Formula; Symmetry; Case; Theory; Remark; Result
monoclinic HfO2; P21/c; vanadium (V, which isn't a vacancy) on Hf's site, in its lowest form at each charge; DD-r2SCAN; "the supercell may bias an open shell's anisotropy; not checked against measurements"; "linear strain dependence of the formation energy under in-plane biaxial tension on (001), defect charge -1, Fermi level pinned at the valence band edge 34 meV/%; ∂E_form/∂ε for [100] uniaxial loading with free lateral relaxation, tensile strain positive, charge -1, Fermi energy at the VBM -34 meV/%"
corundum (alumina); -; Ir_Al, most stable configuration of each charge state; hybrid DFT (HSE06); "the supercell may bias an open shell's anisotropy; not checked against measurements"; "linear strain dependence of the formation energy under in-plane biaxial tension on (001), defect charge +1, Fermi level pinned at the valence band edge -86 meV/%; ∂E_form/∂ε for [100] uniaxial loading with free lateral relaxation, tensile strain positive, charge +1, Fermi energy at the VBM -30 meV/%"
bixbyite In2O3; Ia-3; interstitial N, in its lowest form at each charge; hybrid DFT (HSE06); "the supercell may bias an open shell's anisotropy; not checked against measurements"; "minimum dE_f/dε over defect orientations for biaxial tensile strain in the (001) plane, q = +1, E_F at the VBM -135 meV/%; maximum dE_f/dε over defect orientations for biaxial tensile strain in the (001) plane, q = +1, E_F at the VBM -91 meV/%; strain derivative of the defect formation energy for uniaxial stress along [110] (tensile strain positive), charge state +1, E_F at the VBM, minimum over defect orientations -90 meV/%; maximum strain derivative of the defect formation energy over orientations, uniaxial tension along [110], charge state +1, Fermi level at the VBM -1 meV/%"
hexagonal lanthanum oxide; -; H_i–V_O center, most stable configuration of each charge state; hybrid DFT (HSE06); "the supercell may bias an open shell's anisotropy; not checked against measurements"; "linear strain dependence of the formation energy under in-plane biaxial tension on (001), defect charge -3, Fermi level pinned at the valence band edge -182 meV/%; ∂E_form/∂ε for [100] uniaxial loading with free lateral relaxation, tensile strain positive, charge -3, Fermi energy at the VBM -31 meV/%"